DFT results

r2SCAN+rVV10 gives GeSi2O6 (Pbcn) a vertical energy gap from the conduction band edge to the next band up of 0.97 eV, a smallest separation ΔE_min to the next band for near-edge hole states of 0.09 eV, a lowest hole effective mass in any crystal direction of 0.61 m0, a maximum eigenvalue of the hole effective-mass tensor of 8.54 m0, an absolute VBM offset between spin channels of 0.00 eV and an energy separation to the next band at the valence band maximum of 0.16 eV.
HSE06+D3 predicts that CoSiN2 (I-42d) has a computed minimum direct band gap of 3.51 eV, a crystal density of 4.74 g cm⁻³ and a formation energy ΔEcp relative to the most competing phases of -168 meV per atom.
DFT (r2SCAN) gives τ-Co21Al2B6 a crystal density of 8.04 g cm⁻³, a formation energy ΔEcp relative to the most competing phases of 32 meV per atom, an atomization energy per atom of 5.11 eV per atom and an electronic density of states at the Fermi level N(EF) of 0.84 per eV per atom.
DFT (r2SCAN) gives Sm3Au3Sb4 (I-43d) (remark: 4f levels left out) a computed minimum direct band gap of 0.87 eV.
r2SCAN+rVV10 gives Rb2GdYO4 (P2/m) a cell volume per atom of 17.2 Å³/atom.
DFT (r2SCAN) predicts that BeZn2Si3As6(1 0 0) surface (Pna21) has a surface energy per unit area of 0.74 J/m2.
r2SCAN+U predicts that NiU2O6 (P321) has a computed minimum direct band gap of 1.50 eV.
DFT (r2SCAN) gives Hf5O9S (P21/c) a bulk modulus B of 186 GPa.
hybrid DFT (HSE06) gives RbCu10MnSb4S12Cl (Fmm2) a net magnetic moment μ of 0.17 μB per atom.
learned potential, on a structure that it relaxed and DFT didn't predicts that Fe3Si(1 1 4) surface (I4/mmm) has a carbon adsorption energy predicted by a machine-learning interatomic potential on a structure optimised by the potential rather than by DFT of 2.29 eV, an oxygen adsorption energy predicted by a machine-learning interatomic potential on a structure optimised by the potential rather than by DFT of -0.50 eV and a MLIP-predicted adsorption energy difference (C minus O) at the MLIP-optimized geometry without DFT reoptimization of 2.78 eV.
DFT (r2SCAN) predicts that Sc6HfSe8 (Fm-3m) has a net magnetic moment μ of 0.00 μB per atom.
DFT (r2SCAN) predicts that Ni3GaGeSi4(10-13) surface (P3m1) (non-spin-polarized) has a surface energy per unit area of 1.24 J/m2.
DFT (r2SCAN) gives Be3Ga4AlSi3BN12 (Pc) an electron effective mass of 0.41 m0.
DFT (r2SCAN) predicts that HfAs2O7 (C2) has a crystal density of 5.19 g cm⁻³ and an atomization energy per atom of 5.27 eV per atom.
HSEsol predicts that Mg11Hg4GeTe16 (Pmm2) has an E_form of -0.74 eV per atom.
hybrid DFT (HSE06) gives LaTaO4 (C2/c) a computed minimum direct band gap of 5.87 eV.
DFT (r2SCAN) gives Al3F11 (C2/c) a cell volume per atom of 10.9 Å³/atom.
DFT (r2SCAN) predicts that Cm3TaO7 (C2221) has a maximum atomic magnetic moment μ_max of 6.43 μ_B, a μ_0M_s of 0.00 T and an energetic preference for ferromagnetism over the lowest-lying alternative ordering of -21 meV per magnetic atom.
DFT (r2SCAN) predicts that Zr3Co2CuSn3 (Imm2) has a cell volume per atom of 19.4 Å³/atom.
hybrid DFT (HSE06) predicts that Be4PoSe3 (Pmm2) has a computed minimum direct band gap of 2.08 eV and a computed band-gap energy (incl. SOC) of 1.65 eV.
DFT (r2SCAN) predicts that the (100) surface of La2Te3O12 (C2/c) (remark: perhaps lowered by a distortion) has a surface energy per unit area of 0.73 J/m2.
RPBE predicts that Cs2Ba25Ti2O28 (P4mm) (compare: mixture) has a bandgap computed using the RPBE functional of 0.00 eV.
HSE06, as a correction to r2SCAN+rVV10 gives VReTe2O12(1 0 0) surface (P21) (remark: about 0.3 eV more on a face of like energy; a learned potential puts a cut that couldn't be used 0.13 J/m² lower) an IP (HSE06) of 9.92 eV and a HSE06 electron affinity of the most stable surface of 6.98 eV.
DFT (r2SCAN) gives Zn16In2O19 (Immm) an E_form of -1.59 eV per atom.
r2SCAN+rVV10 predicts that Ca3CdZnAs2S2 (R3m) has a cell volume per atom of 22.6 Å³/atom.
r2SCAN+rVV10 gives NaYS2 (R-3m) a shear elastic modulus of 35 GPa and a modulus of elasticity in tension of 86 GPa.
DFT (r2SCAN) gives Ni2VPb (Cmcm) a crystal density of 9.35 g cm⁻³, an atomization energy per atom of 4.20 eV per atom and an electronic density of states at the Fermi level N(EF) of 0.547 per eV per atom.
DD-r2SCANH with spin-orbit coupling predicts that ZrSnS3 (Pnma) has a smallest vertical gap relative to the band gap Eg, both from DD-r2SCANH of 0.00 eV.
DFT (r2SCAN) predicts that RbTa9C9 (P4/mmm) has a net magnetic moment μ of 0.00 μB per atom.
DFT (r2SCAN) gives PtZnSi (F-43m) a net magnetic moment μ of 0.00 μB per atom.
DFT (r2SCAN) predicts that Ba4Sb2O (P4/nmm) has a shear elastic modulus of 21 GPa and a modulus of elasticity in tension of 53 GPa.
DFT-PBEsol predicts that Rh6GeSiAs2 (Amm2) has a cell volume per atom of 15.8 Å³/atom.